Simulation summary

Task: estimate the EAM (force field) result for TaWMo4 [Cmmm] (remark: without LO-TO splitting).
Answer: maximum zone-center phonon frequency (no LO-TO splitting) 269 1/cm